First-principles data

| Formula | Case | Method | Remark | Result |
|---|---|---|---|---|
| gaseous ZrMe | name: methylzirconium | ωB97M-V//ωB97X-D3(BJ) | a ground state's spin is unsure | Zr 5s share of the orbital emptied by vertical ionization 79 %; Zr 4d share of the orbital emptied by vertical ionization 17 %; root-mean-square radius of the orbital emptied by vertical ionization 2.1 Å |
| isolated neutral B–P diatomic system | lowest electronic state found, head-on collision, vs. center-of-mass energy | scalar-relativistic ωB97M-V | not checked against measurements | distance of closest approach (at 1000 eV) 0.2758 Å; distance of closest approach (at 3000 eV) 0.1505 Å |
| the gas-phase dissociative electron attachment e⁻ + GeH(OH) → GeH⁻ + OH | - | B2GP-PLYP-D3(BJ)//ωB97X-D3(BJ) | not checked against measurements | thermochemical threshold energy at 0 K 3.20 eV |
| a-Si3N4 with an areal density of 4.3 per nm² for NH2 and 4.3 per nm² for NH | MoO2Cl2 adsorbed on a full inhibitor layer of benzoic acid (bound by PhCOOH + NH2* → C7H5O2* + NH3; 4.3 per nm²), less one molecule per cell,, A = 1.16 nm² per cell | rev-vdW-DF2//r²SCAN+rVV10 | not checked against measurements; one patch of a glass that a learned potential made; the slab has a lower form | molecular adsorption energy (negative if bound) -0.52 eV |
| In2O3 in the amorphous phase | O atom (bonded to 4 In; 2.92 Å from the defect) at an O vacancy (charge +2; the missing O was bonded to 4 In; nearest metals In at 2.3 Å, In at 2.5 Å, In at 2.5 Å, In at 2.6 Å and In at 3.1 Å) | r2SCAN meta-GGA | such values missed their lab check; a learned potential made the glass | quadrupole coupling C_Q of ¹⁷O -2.61 MHz; field-gradient asymmetry η 0.20 |
| CH3CHCH2* → CH3CHCH* + H* on Al/Ni-terminated NiAl(110) | - | r²SCAN+rVV10//rev-vdW-DF2 | the same calculation in rev-vdW-DF2 missed its lab check | activation barrier from the adsorbed reactant 0.68 eV; energy of the transition state relative to the gas-phase reactant 0.12 eV |
| amorphous In-Ga-Zn oxide (In:Ga:Zn = 5:1:6) | O atom (bonded to 3 In and 1 Zn; 2.90 Å from the defect) at interstitial H (charge +1; as a hydroxyl; nearest metals In at 2.5 Å, In at 2.7 Å, In at 2.7 Å, Zn at 2.8 Å and Zn at 3.0 Å) | r2SCAN meta-GGA | not checked against measurements; a learned potential made the glass; without the cell's charged background, about 0.2 eV higher per unit of positive charge; with the core hole its sign may differ | initial-state O 1s binding-energy shift (relative to its element's mean in the defect-free film) 0.18 eV; initial-state O 1s binding-energy shift (relative to the same atom without the defect) 0.31 eV |
| In-Zn-O in the amorphous phase (In:Zn at. ratio 1:3) | O atom (bonded to 1 In and 3 Zn; 2.84 Å from the defect) at interstitial H (charge +1; as a hydroxyl; nearest metals Zn at 2.4 Å, Zn at 2.4 Å, Zn at 2.4 Å, In at 2.5 Å and In at 2.7 Å) | r2SCAN meta-GGA | such values missed their lab check; a learned potential made the glass | quadrupole coupling C_Q of ¹⁷O 1.88 MHz; field-gradient asymmetry η 0.26 |
| the aqueous equilibrium [Zr(OH)2(H2O)6]²⁺ + C2H8O7P2 ⇌ [Zr(C2H6O7P2)(H2O)6]²⁺ + 2 H2O | ligand, in any protonation state: 1-hydroxyethane-1,1-diphosphonate | LC-ωPBE-D3(BJ)/SMD//B3LYP-D4 with no outer waters | not checked against measurements, and ωB97M-V/SMD's mean absolute error on binding constants is 8.1 log units | log10 of the equilibrium constant at 25 °C 18.5 |
| surface reaction CH3CHCH2* → CH2CHCH2* + H* on the Ni-terminated δ-Ni2Si(100) surface (axes b < a < c) | - | harmonic transition-state theory on RPBE//rev-vdW-DF2 | - | log10 of the forward rate constant in s⁻¹ (200 °C) 5.2; log10 of the forward rate constant in s⁻¹ (300 °C) 6.5; log10 of the forward rate constant in s⁻¹ (400 °C) 7.4; log10 of the backward rate constant in s⁻¹ (300 °C, per site at unit coverages) 8.6; log10 of the reaction probability per collision from the gas (300 °C) -5.6 |
| brookite TiO2 supercell of 16 formula units with 2 Ti replaced by Gd and 1 O removed | most stable of the configurations tested, unstressed, P1 space group | r²SCAN+rVV10 | not checked against measurements; the brookite cell is partly reconstructed; the brookite cell's phonons weren't tested | mean bond length of Ti 1.922 Å; effective coordination number of Ti 5.3; mean bond length of Gd 2.267 Å; effective coordination number of Gd 6.2 |
| a-SiO2 with a surface OH coverage of 4.1 per nm² | HfCl4 adsorbed on a full inhibitor layer of acetic acid (bound by AcOH + OH* → C2H3O2* + H2O; 3.4 per nm²), less one molecule per cell,, A = 1.45 nm² per cell | transition-state theory on ωB97M-V//r²SCAN+rVV10 | not checked against measurements; one patch of a glass that a learned potential made; the slab has a lower form; with estimated vibrations | Arrhenius activation energy of molecular desorption (250 °C) 1.34 eV; log10 of the rate constant of molecular desorption in s⁻¹ (150 °C) 1.7; log10 of the rate constant of molecular desorption in s⁻¹ (250 °C) 4.8; log10 of the rate constant of molecular desorption in s⁻¹ (350 °C) 6.8 |
| amorphous SiO2 between TaN(001) electrodes with 4.0 more O per nm² | Ta atom (bonded to 6 N at 2.14 to 2.26 Å; 4.4 Å into the electrode from the electrode's outer plane) in a stack | PBEsol ΔSCF on r²SCAN geometries | atoms' shifts narrowly missed their lab check; one small model of the interface | difference of the Ta 4f binding energy from that of gaseous TaF5 (the solid's counted from the Fermi level, and the gas's from the vacuum level) -11.36 eV; core-level Ta 4f binding-energy shift (relative to the mean line inside the electrode) -0.01 eV; initial-state part of the Ta 4f shift (relative to the mean line inside the electrode) -0.01 eV; final-state (screening) part of the Ta 4f shift (relative to the mean line inside the electrode) 0.00 eV |
| fluorinated (10-10) facet of wurtzite-phase ZnO carrying 11.9 F per square nanometre | ligand transfer F* + TiCl4 → Cl* + TiFCl3, which hands Cl to a top Zn atom (originally bonded to 4 F and 1 O), surface area of 1.34 nm² per cell | HSE06-D3(BJ)//r²SCAN+rVV10 | not checked against measurements; a ligand has nearly transferred in the adsorbed state; the surface is metastable, as it has a lower form | adsorption energy before reaction (negative if bound) -1.49 eV |
| freestanding nanosheet of polar Pmn2_1-phase HfO2 with (110) faces and 5 cation layers | Miller indices referred to a 3.4 × 5.1 × 3.8 Å cell, 4 H2O adsorbed per 47 Å² surface cell on each side | r²SCAN+rVV10 | not checked against measurements | polar displacement in the film's middle as a share of the bulk's (along the bulk's direction) 97 %; polar displacement of the cations relative to the anions in the film's middle (in-plane magnitude) 0.305 Å; polar displacement of the cations relative to the anions in the film's middle (out-of-plane magnitude) 0.000 Å |
| reaction Ru(Me-amd)* + O* → Ru* + CH3NC(CH3)(O)NCH3* on Ru(0001) | Me-amd: N,N'-dimethylacetamidinate | harmonic transition-state theory on r²SCAN+rVV10//rev-vdW-DF2 | the same calculation in rev-vdW-DF2 missed its lab check on barriers; the saddle is only one stage's, and another may be higher; DFT didn't follow the whole path | log10 of the forward rate constant in s⁻¹ (200 °C, per site at unit coverages) -14.9; log10 of the forward rate constant in s⁻¹ (300 °C, per site at unit coverages) -10.2; log10 of the forward rate constant in s⁻¹ (400 °C, per site at unit coverages) -6.9; log10 of the backward rate constant in s⁻¹ (300 °C, per site at unit coverages) 0.2 |